Computed values

Ta₂O₉S₂ (P2₁/c)
functional: DFT (r2SCAN)
average Bader volume per Ta atom: 9.2 Å3
average Bader volume per S atom: 13.4 Å3
average Bader volume per O atom: 15.0 Å3